DFT results

single O2 molecule in an interstitial position in low-density (5.53 g/cm³) amorphous InGaZnO4, site next to a void, relaxing at q = 0 to triplet O2 with no O–metal bonds; HISS (remark: a learned potential made the glass; not checked against measurements, and a related check on crystals missed; one site in one model); (-2/0) transition level below the conduction band: 0.36 eV; (-1/0) acceptor level below the conduction band: 0.54 eV; (-2/-1) double acceptor level below the conduction band: 0.18 eV
nitrogen incorporated in place of oxygen in the amorphous Ga2O3 network, at an O site with original Ga–O bond lengths of 1.79, 1.86 and 1.98 Å; HISS (remark: a learned potential made the glass; not checked against measurements, and a related check on crystals missed; one site in one model); (-1/+1) transition level below the conduction band: 2.36 eV; (-1/+1) transition level above the valence band: 2.12 eV
N occupying the oxygen site in amorphous 1:4:1 In-Ga-Zn oxide, at an O site with original Ga–O bond lengths of 1.81, 1.93 and 1.94 Å; r²SCAN (remark: a learned potential made the glass; not checked against measurements, and a related check on crystals missed; a single hole may be bound too weakly; one site in one model; includes a lasting rearrangement of the glass); (-1/0) acceptor level below the conduction band: 1.28 eV; (-1/0) acceptor level above the valence band: 0.80 eV
an interstitial O2 molecule in amorphous In-Ga-Zn oxide (In:Ga:Zn = 1:1:2), at a site beside a void where it rests at charge 0 as a triplet O2 molecule, with O bonded to no metal, and O bonded to Zn at 2.46 Å; HISS (remark: a learned potential made the glass; not checked against measurements, and a related check on crystals missed; one site in one model); (-2/0) transition level below the conduction band: 0.75 eV; (-1/0) acceptor level below the conduction band: 0.82 eV; (-2/-1) double acceptor level below the conduction band: 0.68 eV
F occupying the oxygen site in amorphous 10:1:1 In-Ga-Zn oxide, site-averaged; HSE (remark: a learned potential made the glass; not checked against measurements; some sites trap no further electrons; some of its traps are shallow in r2SCAN, and may ionise in a larger cell); (-1/+1) transition level below the conduction band: -1.11 eV
N occupying the oxygen site in amorphous 1:3:2 In-Ga-Zn oxide, on a threefold-coordinated O site with Ga (1.86, 1.89 Å) and In (2.19 Å) neighbors in the pristine host; HSE (remark: a learned potential made the glass; not checked against measurements, and a related check on crystals missed; a single hole may be bound too weakly; one site in one model); (-1/0) acceptor level below the conduction band: 1.73 eV; (-1/0) acceptor level above the valence band: 1.08 eV
V_O in amorphous In-Ga-Zn-O (In:Ga:Zn = 2:1:1 at. ratio), independent structural model 7 with 171 atoms; HSE (remark: a learned potential made the glass; not checked against measurements; the RPA puts such levels lower in energy); defect level +2/0 below E_C (positive = below the CBM), with each charge state at its minimum-energy site: -0.27 eV
amorphous gallium zinc oxide (1:1 Ga:Zn) with one O replaced by N, at an O site with original Ga–O bond lengths of 1.88, 1.88 and 1.97 Å; DD-PBE0 (remark: a learned potential made the glass; not checked against measurements, and a related check on crystals missed; one site in one model); (-1/+1) transition level below the conduction band: 2.09 eV; (-1/+1) transition level above the valence band: 2.35 eV
O_i in a-In-Zn-O (In:Zn = 2:1), site relaxing to a peroxide at q = 0, first O: d(O–In) = 2.07, 2.37 Å, second O: d(O–Zn) = 2.02 Å, d(O–In) = 2.26, 2.28 Å; HSE (remark: a learned potential made the glass; not checked against measurements, and a related check on crystals missed; the RPA puts such levels lower in energy; one site in one model; includes a lasting rearrangement of the glass); (-2/0) transition level below the conduction band: 0.81 eV
interstitial O2 in a-InGaZnO with In:Ga:Zn = 2:1:3, at a site beside a void where it rests at charge 0 as a triplet O2 molecule, with O bonded to Zn at 2.32 Å, and O bonded to Zn at 2.35 Å; HSE06 (relaxed in HSE06) (remark: a learned potential made the glass; not checked against measurements, and a related check on crystals missed; one site in one model); (-2/-1) double acceptor level below the conduction band: 0.91 eV
oxygen interstitial defect in amorphous In-Ga-Zn oxide of metal composition In:Ga:Zn = 1:3:6, site of a peroxide dumbbell at defect charge 0, one O lying 1.88 Å from Ga and 2.04 Å from Zn, its partner 1.99 Å from Ga and 2.00 Å from Zn; HSE06 (relaxed in HSE06) (remark: a learned potential made the glass; not checked against measurements, and a related check on crystals missed; one site in one model; a lower form of another sort isn't counted); (-1/0) acceptor level below the conduction band: 0.58 eV; (-2/-1) double acceptor level below the conduction band: 1.66 eV; (-1/0) acceptor level above the valence band: 2.09 eV; (-2/-1) double acceptor level above the valence band: 1.01 eV
Zn_BV_N centre in freestanding single-layer hexagonal BN; rev-vdW-DF2 (remark: the conduction band edge is a weakly bound state; such values missed their lab check); (-1/0) acceptor level below the conduction band: 0.38 eV
N occupying the oxygen site in amorphous 3:2:1 In-Ga-Zn oxide, at an O site originally bonded to Ga at 1.88 Å, Zn at 2.15 Å, In at 2.17 Å, Ga at 2.25 Å; HSE06 (relaxed in HSE06) (remark: a learned potential made the glass; not checked against measurements, and a related check on crystals missed; the RPA puts such levels lower in energy; one site in one model); (-1/+1) transition level below the conduction band: 1.22 eV
interstitial O2 in a-InGaZnO with In:Ga:Zn = 5:1:6, at a site beside a void where it rests at charge 0 as a triplet O2 molecule, with O bonded to Zn at 2.41 Å, and O bonded to Zn at 2.44 Å, Zn at 2.47 Å; DD-PBE0 (remark: a learned potential made the glass; not checked against measurements, and a related check on crystals missed; one site in one model); (-2/0) transition level below the conduction band: 0.69 eV; (-1/0) acceptor level below the conduction band: 0.98 eV; (-2/-1) double acceptor level below the conduction band: 0.40 eV